{"formula": "Ba2Ag2Te3", "sg": "R-3m", "xc": "r²SCAN", "theoretical density [g cm⁻³]": 5.93, "cohesion energy [eV atom⁻¹]": 3.62}
{"formula": "Co1 O6 Sn2", "sg": "P1, no. 1", "xc": "r2SCAN+U+rVV10", "theoretical density [g cm⁻³]": 6.02, "E_hull (compound itself excluded from the hull) [meV per atom]": 114}
{"formula": "Co2 Sb2 Se5", "sg": "P2_1/m, no. 11", "xc": "r2SCAN+rVV10", "theoretical density [g cm⁻³]": 6.69, "E_hull (compound itself excluded from the hull) [meV per atom]": 40, "cohesion energy [eV atom⁻¹]": 3.52}
{"formula": "Mn2 Si1 Sn1 Y1", "sg": "I4mm, no. 107", "xc": "r²SCAN", "theoretical density [g cm⁻³]": 5.95, "E_hull (compound itself excluded from the hull) [meV per atom]": 102, "cohesion energy [eV atom⁻¹]": 4.15, "DOS at E_F [per eV per atom]": 0.50}
{"formula": "C2 Ga1 Mo3", "sg": "R-3m, no. 166", "xc": "r²SCAN", "theoretical density [g cm⁻³]": 8.53, "E_hull (compound itself excluded from the hull) [meV per atom]": 189, "cohesion energy [eV atom⁻¹]": 5.80, "DOS at E_F [per eV per atom]": 0.69}
{"formula": "Au2 F3 Ta1", "sg": "C2/c, no. 15", "xc": "r²SCAN", "theoretical density [g cm⁻³]": 10.82, "E_hull (compound itself excluded from the hull) [meV per atom]": 61, "cohesion energy [eV atom⁻¹]": 4.95, "DOS at E_F [per eV per atom]": 0.25}
{"formula": "HfFeZn2", "sg": "Fm-3m", "xc": "r²SCAN", "theoretical density [g cm⁻³]": 9.98, "E_hull (compound itself excluded from the hull) [meV per atom]": 150, "cohesion energy [eV atom⁻¹]": 3.57, "DOS at E_F [per eV per atom]": 0.41}
{"formula": "C1 Mn4 Pt2 Zn2", "sg": "P4/mmm, no. 123", "xc": "r²SCAN", "theoretical density [g cm⁻³]": 10.10, "E_hull (compound itself excluded from the hull) [meV per atom]": 109, "cohesion energy [eV atom⁻¹]": 4.19, "DOS at E_F [per eV per atom]": 0.33}
{"formula": "Be1 N4 Si2 Zn1", "sg": "I-4, no. 82", "xc": "r²SCAN", "theoretical density [g cm⁻³]": 4.18, "E_hull (compound itself excluded from the hull) [meV per atom]": 51, "cohesion energy [eV atom⁻¹]": 5.35}
{"formula": "Bi2ZnZrO6", "sg": "P21/c", "xc": "r2SCAN+rVV10", "theoretical density [g cm⁻³]": 8.59, "E_hull (compound itself excluded from the hull) [meV per atom]": 74, "cohesion energy [eV atom⁻¹]": 5.06}
{"formula": "Al1 N1 Zn1", "sg": "P6_3mc, no. 186", "xc": "r²SCAN", "theoretical density [g cm⁻³]": 4.24, "E_hull (compound itself excluded from the hull) [meV per atom]": 453, "cohesion energy [eV atom⁻¹]": 3.92, "DOS at E_F [per eV per atom]": 0.07}
{"formula": "Al2 Mo1 Te4", "sg": "C2/m, no. 12", "xc": "r2SCAN+rVV10", "theoretical density [g cm⁻³]": 4.72, "E_hull (compound itself excluded from the hull) [meV per atom]": 63, "cohesion energy [eV atom⁻¹]": 3.75, "DOS at E_F [per eV per atom]": 0.20}
{"formula": "Ru6 Si1", "sg": "Cmcm, no. 63", "xc": "r²SCAN", "theoretical density [g cm⁻³]": 11.40, "E_hull (compound itself excluded from the hull) [meV per atom]": 29, "cohesion energy [eV atom⁻¹]": 6.22, "DOS at E_F [per eV per atom]": 0.61}
{"formula": "Fe1 Ru1 Ti2", "sg": "Fm-3m, no. 225", "xc": "r²SCAN", "theoretical density [g cm⁻³]": 7.71, "cohesion energy [eV atom⁻¹]": 5.60, "DOS at E_F [per eV per atom]": 0.212}
{"formula": "Hf1 N3 Sn1 Y1", "sg": "C2/m, no. 12", "xc": "r2SCAN+rVV10", "theoretical density [g cm⁻³]": 7.09, "E_hull (compound itself excluded from the hull) [meV per atom]": 170, "cohesion energy [eV atom⁻¹]": 6.10}
{"formula": "N2 O9 Ti2", "sg": "C2/m, no. 12", "xc": "r2SCAN+U+rVV10", "theoretical density [g cm⁻³]": 3.02}